DFT results

Crystal	Symmetry	Functional	Remark	Energy relative to the fluorite phase [meV/atom]
CaF$_2$	#123	PBE	doubtful: it includes the strain energy of another functional's geometry	243.6
rutile-type ZrO$_2$	-	PBE	doubtful: it includes the strain energy of another functional's geometry	-30.18
rutile HfO2	P42/mnm	MACE-MPA-0+D3(BJ) (machine-learned potential)	-	-17.21
cotunnite-type ThO$_2$	-	SevenNet-l3i5 (machine-learned potential)	-	154.1